We ran DFT (PBEsol) on Hg$_4$STe$_3$ (space group P$\bar{4}$3m) and found that its ΔE$_f$ is -0.13 eV/atom.

We ran DFT-LDA on CaN$_3$Os (space group Cmcm) (remark: doubtful: it includes the strain energy of another functional's geometry) and found that its ΔE$_f$ is -0.38 eV/atom.